DFT results

At the r2SCAN level, Re2Cr [P-3m1] (-1.2% biaxial strain in the (10-10) plane) shows a density of electronic states g(E) within roughly 0.2 eV on either side of the Fermi level of 0.997 states/eV per atom.
According to rSCAN, manganese iron silicide (Mn3FeSi4) [R3, #146] has a net magnetization of 0.88 μ_B/atom.
At the SCAN level, CsCl-type TiRh shows a density of electronic states g(E) within roughly 0.2 eV on either side of the Fermi level of 1.375 states/eV per atom and an average v_F of 3.577 10⁵ m/s.
At the LDA level, Ca3Ga intermetallic [Fm-3m, #225] shows a density of electronic states g(E) within roughly 0.2 eV on either side of the Fermi level of 0.728 states/eV per atom and an average v_F of 3.865 10⁵ m/s.
At the PBEsol level, titanium ruthenium silicide (TiRuSi2) [Pmn2_1, #31] shows a heat of formation of -0.67 eV atom⁻¹.
According to WC, PtAgCuNi intermetallic [Pmmm, #47] has a density of electronic states g(E) within roughly 0.2 eV on either side of the Fermi level of 0.702 states/eV per atom and an average v_F of 3.888 10⁵ m/s.
At the PET-OMAD-S (machine-learned potential) level, indium gallium aluminum nitride (InGa4AlN6) [P3m1, #156] shows a B_0 of 170 GPa.
At the r2SCAN+rVV10 level, TaNb4N5 [R-3m] (at 12 GPa) shows a V/N of 10.5 Å3/atom.
At the SevenNet-0 (machine-learned potential) level, HfGeSi2O8 [I-4m2] shows a lowest optical phonon frequency at Γ (imaginary shown as negative) of -117.9 cm-1.
According to revTPSS, HfTa2TiSi4 [Pmm2] (remark: doubtful: it includes the strain energy of another functional's geometry) has a heat of formation of -0.46 eV atom⁻¹.
According to PET-OMat-S (machine-learned potential), Ga2Al2N3P [P3m1, #156] has a V/N of 13.1 Å3/atom.
At the SevenNet-l3i5 (machine-learned potential) level, gallium scandium oxide (Ga3ScO6) [R3, #146] (remark: without LO-TO splitting) shows a maximum zone-center phonon frequency (no LO-TO splitting) of 635 cm-1.